DFT results

With B3LYP-D4/C-PCM, we obtain for the third transition state in the aqueous cleavage of the Si-As bond of Si(OH)3-AsH2 (a cluster model of arsenic-doped silicon) by water (3 further explicit waters, in pure water, associative path; at this point: 2 H transfers) an internuclear distance of the scissile Si–As bond to the leaving group of 3.960 Å and an abs(ν_imag) of 262 cm-1. With B3LYP-D4/C-PCM, we obtain for the first intermediate in the aqueous cleavage of the Si-As bond of Si(OH)3-AsH2 (a cluster model of arsenic-doped silicon) by HF (3 further explicit waters, etchant at 1 mol/L, associative path; at this point: adduct) an internuclear distance of the scissile Si–As bond to the leaving group of 2.397 Å, a new Si–F bond length of 1.749 Å and an angle θ between the newly formed bond and the bond to the leaving group (LG) of 88 degrees. Calculations on the second transition state in the aqueous cleavage of the Si-As bond of Si(OH)3-AsH2 (a cluster model of arsenic-doped silicon) by HF (3 further explicit waters, etchant at 1 mol/L, associative path; at this point: Si-As breaks) with B3LYP-D4/C-PCM yield an internuclear distance of the scissile Si–As bond to the leaving group of 3.084 Å and an abs(ν_imag) of 118 cm-1. With B3LYP-D4/C-PCM, we obtain for the first transition state in the aqueous cleavage of the Si-As bond of Si(OH)3-AsH2 (a cluster model of arsenic-doped silicon) by HF (3 further explicit waters, etchant at 1 mol/L, associative path; at this point: Si-F forms) an internuclear distance of the scissile Si–As bond to the leaving group of 2.373 Å, an abs(ν_imag) of 168 cm-1, a silicon–fluorine separation along the forming bond of 2.235 Å and an attack angle relative to the bond to the leaving group of 79 degrees.